First-principles data

Formula	Symmetry	System	Method	Calculated energy band gap [eV]
Ag2As2S7	C2/m	on the lattice of Ag2P2S7	SCAN+rVV10	0.0
GeSb6S10	R-3m	-	B3PW91	1.2
RbKBrI	P4/mmm	+0.8% biaxial strain in the (110) plane	LDA	3.7
C10H14O4Pd	P-1	-	CAM-B3LYP	6.9